Simulation summary

The (100) surface of SnZnY2 (P21/m) (11.2 Å film) was studied in r²SCAN, where its work function equals 3.81 eV.
The (11-20) surface of Sr2Ag2PBi (P3m1) (6.9 Å film) was studied in HISS, where its computed band gap equals 1.67 eV.
CuPt2Co2 (Imm2) was studied in HISS, where its net magnetic moment equals 0.92 μB/atom.
Within HISS+SOC, the (010) surface of ordered Cd0.8Zn0.2S0.8Se0.2 (Imm2) (8.1 Å film) is found to have a computed band gap of 2.86 eV.
The (010) surface of Zn3Ni7 (C2/m) (5.4 Å film) was studied in HSE (remark: doubtful: it includes the strain energy of another functional's geometry), where its surface energy equals 1.35 J/m2.
Y5LaAs6 (C2/m) was studied in HSE, where its density of states within about 0.4 eV of the Fermi level equals 0.063 states/eV per atom.
Sn2GeSi4C3 (Cm) was studied in HSE12 (remark: doubtful: it includes the strain energy of another functional's geometry), where its energy of mixing from Sn3Si4C3 and Ge3Si4C3 in the Cm structure equals -2.222 meV/atom.
The (100) surface of Pt4Rh4V (I4/mmm) (8.1 Å film) was studied in r²SCAN, where its work function equals 4.63 eV.
Within HSE03, a (100) film of LaRhPdSbAs (about 9 Å thick (on the ordered crystal's own axes)) is found to have a computed band gap of 0.00 eV.
Within GGA-PBEsol, the (11-20) surface of CdAlSbS (R3m) (4.3 Å film) is found to have a surface energy of 0.40 J/m2.
Bi on the Si site in Mg2SiTe4 (I-42m) (1 in 8) was studied in optB88-vdW, where its net spin moment of the cell equals 0.996 μB and its largest spin moment on one atom equals 0.173 μB.
Within PBEsol+U, the (100) surface of PrCu2Ge2 (I4/mmm) (4.1 Å film) is found to have a density of states within about 0.2 eV of the Fermi level of 0.342 states/eV per atom, a spin polarisation near the Fermi level of 4.45 % and a largest spin moment on one atom of 2.013 μB.